When In0.1875Al0.125Ga0.6875Sb/Al0.9375Ga0.0625Sb on InAs0.5Sb0.5(001) is calculated with HSE06 with spin–orbit coupling, the barrier height for electrons going from the first layer to the second layer is 0.521 eV, the barrier height for holes going from the first layer to the second layer is 0.365 eV, the theoretical band gap E_g of the first layer is 0.325 eV and the theoretical band gap E_g of the second layer is 1.211 eV.
We ran r2SCAN+rVV10 on R3̄c Zr₃O(101̄1)/P4̄3m Cu₃TaS₄(100) (remark: this method failed a lab check: work of separation) and found that its work of separation W_sep is 2.16 J/m2.
When P6₃/mmc PtSn(101̄1)/F4̄3m SiC(110) is calculated with r2SCAN+rVV10, the minimum distance across the interface d_min is 2.15 angstrom and the potential step due to the interface dipole is -0.60 eV.
When Ru(0001) deposited on polar orthorhombic hafnia-structured ZrO₂(110) is calculated with r2SCAN+rVV10, the vertical distance across the interface is 1.87 angstrom.